Simulation summary

We ran TPSS on half-Heusler NiSbZn and found that its average DOS within approximately ±0.4 eV of the Fermi level is 0.359 states/eV per atom. We ran GGA-PBEsol on CInMn3 in #221 and found that its B_0 is 213 GPa. We ran vdW-DF-cx on a two-dimensional structure of chromium silicon telluride (CrSiTe3) in #148 (1 layer) and found that its electron affinity is 4.48 eV. When the Sc2Si3Y2(11-20) surface in #187 (4.7 Å film) is calculated with r²SCAN, the electron affinity is 3.29 eV. We ran GGA-PBE on CoFe5 in #65 and found that its net magnetic moment μ is 2.24 μB per atom. When a two-dimensional structure of copper(II) telluride (CuTe) is calculated with GGA-PBEsol, the average DOS within approximately ±0.4 eV of the Fermi level is 0.331 states/eV per atom. We ran PET-OMat-S+D3(BJ) (machine-learned potential) on a neutral Ga interstitial in Ga2TeSe in P63mc (32-atom cell, from the pure elements) and found that its defect formation energy is 0.83 eV. When the (110) surface of δ′-Ti2N in I41/amd (5.8 Å film) is calculated with GGA-PBEsol, the mean nearest-neighbour (NN) spacing is 1.970 Å, the film thickness (nucleus to nucleus) is 4.287 Å and the shortest interatomic distance is 1.907 Å. We ran rSCAN on a strontium-for-barium substitution in BaCClHf in #160 (25% Sr) and found that its average DOS within approximately ±0.4 eV of the Fermi level is 0.361 states/eV per atom. When CrN3TiZr in #44 is calculated with GGA-PBE, the a-axis length is 3.076 Å, the b-axis lattice constant is 4.398 Å, the c-axis lattice parameter is 9.158 Å, the calculated density is 6.250 g/cm3, the mean nearest-neighbour (NN) spacing is 2.113 Å and the average distance from Zr to its 6 nearest neighbors is 2.221 Å. When a lithium-for-silver substitution in silver monoxide (AgO) in #131 (25% Li) is calculated with PW91 (remark: doubtful: the average over energy may be far from the value at the Fermi level itself, and can even change the other way), the average DOS within approximately ±0.4 eV of the Fermi level is 0.336 states/eV per atom. We ran GGA-PBE on the MoNb(100) surface in #65 (11.3 Å film) and found that its calculated VBM–CBM gap is 0.00 eV. When Al5AuCu4 in #8 is calculated with PET-OMat-S (machine-learned potential), the Voigt–Reuss–Hill shear modulus is 50.60 GPa, the VRH-averaged elastic modulus E is 131.3 GPa, the Poisson's ratio (Voigt–Reuss–Hill average) is 0.297, the speed of sound (longitudinal, polycrystalline) is 5.159 km s⁻¹, the transverse sound velocity v_t of the polycrystalline aggregate is 2.771 km s⁻¹ and the Debye temperature derived from elastic moduli is 375.5 K. When the (100) surface of CoNiGeSi in P21 (4.5 Å film) is calculated with GGA-PBEsol, the average DOS within approximately ±0.2 eV of the Fermi level is 0.721 states/eV per atom. When the (0001) surface plane of lanthanum(III) oxide (La2O3) in #164 (5.9 Å film) is calculated with PET-MAD-S 1.6 (machine-learned potential), the specific surface energy is 0.83 J/m². We ran HSE06@PBE on the wurtzite indium(III) phosphide(11-20) surface in #186 (10.4 Å film) and found that its ionization potential (IP) is 5.69 eV. When InP (phase not stated) is measured, the ionisation energy is 5.69 eV (photothreshold). When the (111) surface plane of diamond (carbon) (16.4 Å film, hydrogen-capped) is calculated with HSE, the ionization potential (IP) is 4.10 eV. When the β-germanium(IV) nitride(0001) surface (4.6 Å film) is calculated with GGA-PBEsol, the specific surface energy is 2.23 J/m². We ran vdW-DF-C09 on the tetragonal perovskite strontium hafnate(100) surface (8.6 Å film) (remark: doubtful: it includes the strain energy of another functional's geometry) and found that its specific surface energy is 1.63 J/m². We ran PET-OMat-S (machine-learned potential) on the Ni5Pd(100) surface in #12 (12.4 Å film) and found that its specific surface energy is 2.12 J/m². We ran LAK on the wurtzite magnesia(10-10) surface (11.4 Å film) and found that its electron affinity is 2.38 eV. In experiments on MgO (rocksalt, Fm-3m), the electron affinity is 0.85 eV (300 K). When the (010) surface plane of nickel trialuminide (NiAl3) in #11 (8.6 Å film) is calculated with WC (remark: doubtful: it includes the strain energy of another functional's geometry), the specific surface energy is 1.26 J/m². When a two-dimensional structure of GaIn5S2Se4 in #8 (2 layers) is calculated with PBE+D3(BJ), the cleaving energy is 0.31 J/m². When Cd5MgO6 in #5 is calculated with SevenNet-0+D3(BJ) (machine-learned potential), the average volume per atom is 15.8 A^3/atom.